Computed values

DD-PBE0 on HSE06 geometries run on m-ZrO2, pair made of a vacancy on the O sublattice and a vacancy on the O sublattice, charge +1, spin 1/2, on the O site with 4 Zr at a mean 2.21 Å and the O site with 3 Zr at a mean 2.09 Å, about C1 symmetry, nucleus: Zr with 5 O at 2.03 to 2.23 Å, 3.47 Å from the atom with the most spin (remark: hardly checked against measurements for such a metal; the orbital term is left out, and may be large; the isotropic part lacks core polarization) finished: axial ⁹¹Zr hyperfine coupling b (A∥ = a + 2b) = -10.6 MHz